Computed values

r2SCAN+rVV10 run on La6P3S2Sb (C2/m, #12) finished: mean La Bader volume = 22.8 Å3, mean Sb Bader volume = 40.1 Å3, mean P Bader volume = 32.5 Å3, mean S Bader volume = 30.9 Å3
r2SCAN+rVV10 run on C13H11Cl2NO4 (P-1, #2) finished: mean C Bader volume = 9.1 Å3, mean H Bader volume = 5.4 Å3, mean O Bader volume = 16.6 Å3, mean N Bader volume = 12.8 Å3, mean Cl Bader volume = 28.1 Å3
r2SCAN+rVV10 run on CoNbTe2 (P3m1) finished: mean Co Bader volume = 13.2 Å3, mean Nb Bader volume = 14.6 Å3, mean Te Bader volume = 33.5 Å3
DFT (r2SCAN) run on AgBi2S5Sc (Cmc2_1, #36) finished: mean Ag Bader volume = 20.4 Å3, mean Bi Bader volume = 24.0 Å3, mean Sc Bader volume = 10.4 Å3, mean S Bader volume = 27.1 Å3
r2SCAN+rVV10 run on C16H11ClN2O4 (P-1, #2) finished: mean C Bader volume = 9.7 Å3, mean H Bader volume = 5.5 Å3, mean O Bader volume = 17.3 Å3, mean N Bader volume = 10.7 Å3, mean Cl Bader volume = 27.2 Å3
DFT (r2SCAN) run on CaPt2Ga5 (Immm) finished: mean Ca Bader volume = 14.3 Å3, mean Pt Bader volume = 25.0 Å3, mean Ga Bader volume = 16.2 Å3
DFT (r2SCAN) run on TaNi2Pt (Cmcm) finished: mean Ta Bader volume = 12.1 Å3, mean Ni Bader volume = 11.3 Å3, mean Pt Bader volume = 18.2 Å3
r2SCAN+rVV10 run on Ge2PbRb2S6 (C2/c, #15) finished: mean Rb Bader volume = 28.4 Å3, mean Pb Bader volume = 25.5 Å3, mean Ge Bader volume = 12.6 Å3, mean S Bader volume = 33.0 Å3